DFT results

lone Ni adatom on 1.5% biaxially compressed Cu(110) | transition-state theory on r2SCAN+rVV10 (remark: not checked against measurements; the prefactor is assumed, and may be tenfold off) | per-path rate constant for adatom exchange with a surface atom at 25 °C: 7.8e+07 s⁻¹ | per-path rate constant for adatom exchange with a surface atom at 100 °C: 7.2e+08 s⁻¹ | per-path rate constant for adatom exchange with a surface atom at 250 °C: 9.1e+09 s⁻¹ | per-path rate constant for adatom exchange with a surface atom at 400 °C: 3.7e+10 s⁻¹